{"compound": "TiSi2", "space_group": "Fddd", "system": "dissolved Fe, rich limits set by the pure elements or spontaneous vacancies, ignoring other compounds", "method": "optB86b-vdW on r2SCAN geometries", "remark": "the same calculation in r2SCAN missed its lab check; this route is in doubt", "equilibrium activation energy of diffusion by Ti vacancies, from its most stable site (Ti-rich) [eV]": 8.13, "equilibrium activation energy of diffusion by Ti vacancies, from its most stable site (Si-rich) [eV]": 5.66}
{"compound": "cubic TiN (titanium mononitride)", "space_group": "Fm-3m", "system": "silicon impurity atoms dissolved, element-rich limits at μ_i = μ_i(pure element) or where a vacancy formation energy reaches zero, other compounds neglected", "method": "PBEsol on r2SCAN geometries", "remark": "the same calculation in r2SCAN missed its lab check", "equilibrium activation energy of diffusion by Ti vacancies, from its most stable site (Ti-rich) [eV]": 6.04, "equilibrium activation energy of diffusion by N vacancies, from its most stable site (Ti-rich) [eV]": 4.09, "equilibrium activation energy of diffusion by Ti vacancies, from its most stable site (N-rich) [eV]": 3.50, "equilibrium activation energy of diffusion by N vacancies, from its most stable site (N-rich) [eV]": 11.71}
{"compound": "cubic RuTi", "space_group": "Pm-3m", "system": "tungsten impurity atoms dissolved, element-rich limits at μ_i = μ_i(pure element) or where a vacancy formation energy reaches zero, other compounds neglected", "method": "r²SCAN", "remark": "this method missed its lab check", "equilibrium activation energy of diffusion by Ti vacancies, from its most stable site (Ru-rich) [eV]": 5.64, "equilibrium activation energy of diffusion by Ti vacancies, from its most stable site (Ti-rich) [eV]": 9.39}
{"compound": "hexagonal Ti5Si3 (pentatitanium trisilicide)", "space_group": "P63/mcm", "system": "tungsten impurity atoms dissolved, element-rich limits at μ_i = μ_i(pure element) or where a vacancy formation energy reaches zero, other compounds neglected", "method": "optB86b-vdW on r2SCAN geometries", "remark": "the same calculation in r2SCAN missed its lab check", "equilibrium activation energy of diffusion by Ti vacancies, from its most stable site (Ti-rich) [eV]": 5.82, "equilibrium activation energy of diffusion by Ti vacancies, from its most stable site (Si-rich) [eV]": 4.58}